Calculated properties

Within optB88-vdW//rev-vdW-DF2, the reaction Rh(acac)(cod)* → Rh(acac)* + cod* on Rh(111) precovered with 5.7 NH per nm² (1.57 nm² cell, acac: acetylacetonate, cod: 1,5-cyclooctadiene) (remark: the same calculation in rev-vdW-DF2 missed its lab check on clean surfaces' barriers; only an estimate, as no saddle converged) is found to have a transition-state energy relative to the adsorbed reactant of 1.91 eV.
the reaction CH3OH* → CH3O* + H* on Ir(211) precovered with 1.6 hfac per nm² (1.82 nm² cell, hfac: hexafluoroacetylacetonate) was studied in RPBE//rev-vdW-DF2, where its transition-state energy relative to the adsorbed reactant equals 0.82 eV and its reverse E_a relative to isolated adsorbed products equals 1.21 eV.
AlH2–N(CH3)2 bond cleavage in adsorbed AlH2(N(CH3)2), leaving AlH2* and N(CH3)2*, on the Al/Ru-terminated (110) surface of RuAl was studied in optB88-vdW//rev-vdW-DF2 (remark: the same calculation in rev-vdW-DF2 missed its lab check), where its transition-state energy relative to the adsorbed reactant equals 1.02 eV and its E_TS − E(gas-phase reactant) equals -2.64 eV.
CH3OH(ads) → CH3O(ads) + H(ads) on MeCp-covered Ru(0001) (1.9 MeCp/nm²) (surface cell area 1.59 nm²) was studied in RPBE//rev-vdW-DF2, where its transition-state energy relative to the adsorbed reactant equals 0.67 eV and its reverse E_a relative to isolated adsorbed products equals 1.16 eV.
the reaction CH3N(CH2)CH2* → CH2N(CH2)CH2* + H* on Pt(111) was studied in rev-vdW-DF2 (remark: this method missed its lab check), where its transition-state energy relative to the adsorbed reactant equals 0.68 eV.
CH3C(CH)CH2* dissociating to CH3C(CH)CH* + H* on Al/Cu-terminated θ-CuAl2(101) was studied in r2SCAN+rVV10//rev-vdW-DF2 (remark: the same calculation in rev-vdW-DF2 missed its lab check; the surface itself rearranges), where its transition-state energy relative to the adsorbed reactant equals 1.32 eV.
Within rev-vdW-DF2, the reaction SiHF3* → SiHF2* + F* on Mo/Si-terminated tetragonal MoSi2(110) (remark: this method missed its lab check; it probably has a faster way to split) is found to have a transition-state energy relative to the adsorbed reactant of 1.09 eV and an E_TS − E(gas-phase reactant) of -0.01 eV.
Within rev-vdW-DF2, scission of surface-bound Al(CH3)3 into surface-bound Al(CH3)2 and CH3 on Mo(110) predosed with I to 5.3 atoms/nm² (surface cell area 1.12 nm²) (remark: this method missed its lab check on clean surfaces' barriers; getting through the layer probably has a higher barrier; DFT didn't follow the whole path) is found to have a transition-state energy relative to the adsorbed reactant of 0.06 eV and an E_TS − E(gas-phase reactant) of -0.40 eV.
Within optB88-vdW//rev-vdW-DF2, Ni(PF3)3* → Ni(PF3)2* + PF3* on the Ni/Si-terminated NiSi(010) surface (b < a < c) (remark: the same calculation in rev-vdW-DF2 missed its lab check; the surface itself rearranges) is found to have a transition-state energy relative to the adsorbed reactant of 0.21 eV.
the reaction SiCl3OCH(CH3)2* → CH3CH(CH3)O* + SiCl3* on Si/Ti-terminated Ti5Si3(0001) was studied in RPBE//rev-vdW-DF2 (remark: the program warned about an electronic state; only an estimate, as no saddle converged), where its transition-state energy relative to the adsorbed reactant equals 0.86 eV and its E_TS − E(gas-phase reactant) equals 0.07 eV.